Within r²SCAN, CoSc(BO3)2 (R-3) is found to have a formation energy of -2.57 eV per atom. The (011) facet of K5InSe4 (P2_1/c) was studied in r2SCAN+rVV10, where its surface energy equals 0.28 J/m². Within rev-vdW-DF2, Pb3AuSbS5 (Cm) is found to have a density of 7.11 g/cm³ and an energy above competing phases of 55 meV/atom. OsIrAlSi3 (Aea2) was studied in r²SCAN, where its electronic permittivity by r2SCAN equals 16.77. hexagonal Li2O2 (P63/mmc) was studied in BSE on r2SCAN, where its linear dichroism of the O K edge equals 16.97 Mb and its depth of the O K edge's first peak under the conduction band by the Bethe-Salpeter equation equals 5.1 eV. The (302) facet of MgCo2O4 (Pnma) (spin polarization neglected) was studied in r²SCAN, where its surface energy equals 2.10 J/m². The (021) facet of CuPd3O4 (Cmmm) was studied in r2SCAN+rVV10, where its surface energy equals 1.44 J/m². Within a learned potential, harmonic, on a structure that the potential relaxed and DFT didn't, SrTa2Si4O14 (Cm) is found to have a lowest optical phonon at Γ (negative if imaginary) by a learned potential of 30 cm⁻¹, a highest phonon at Γ without the LO shift by a learned potential of 1231 cm⁻¹, a lowest phonon among the waves that double the cell (negative if imaginary) by a learned potential of -43 cm⁻¹, a most imaginary phonon (negative, or 0 if there is none) by a learned potential of -43 cm⁻¹ and a top of the phonon spectrum by a learned potential of 1296 cm⁻¹.